Crystal & Space group & Functional & Result \\
\hline
Mo3SnS7Te & P3m1 & OFR2 & DOS within ~0.4 eV of E$_{F}$ 0.088 states/eV per atom \\
intermetallic Ti$_{4}$Co$_{2}$Al$_{5}$Ga & I4/mmm & r2SCAN meta-GGA & DOS within ~0.4 eV of E$_{F}$ 0.615 states/eV per atom; spin polarization ratio near the Fermi energy -7.41 %; highest Gamma-point phonon wavenumber of the calculated cell 369.4 1/cm; max. atomic spin moment m$_{s}$ 0.681 μ_B; mixing enthalpy with respect to P4/mmm Ti$_{2}$CoAl$_{3}$ and P4/mmm Ti$_{2}$CoGa$_{3}$ -31.67 meV/atom \\